Simulation summary

Ga3AlP3As [Pmm2, no. 25], (100) slab, t_film = 9.7 Å | hybrid DFT (HSE06) | calculated band gap: 1.5 eV
MoNiCu [P-6m2, no. 187], (11-20) slab, t_film = 10.2 Å | HISS | calculated band gap: 0.0 eV
Sr3SnGe2F18 [Immm, no. 71] | hybrid DFT (HSE06) | calculated band gap: 8.2 eV
InGaB2P4 [P1, no. 1] | hybrid DFT (HSE06) | calculated band gap: 1.0 eV
AgAuB2O4 [C2, no. 5] | BLYP+D3(BJ) (remark: doubtful: it relaxed to a cell whose proportions differ from the given one's by over 8%) | calculated band gap: 1.6 eV
CrRu3 [P-6m2, no. 187], (11-20) slab, t_film = 4.0 Å | r2SCAN+rVV10 | calculated band gap: 0.0 eV
BaPdO3 [P6_3mc, no. 186], (11-20) slab, t_film = 8.5 Å | HISS | calculated band gap: 3.6 eV
V2Co2Au [P4/mbm], (100) surface, 10.2 Å film | hybrid DFT (HSE06) | calculated band gap: 0.0 eV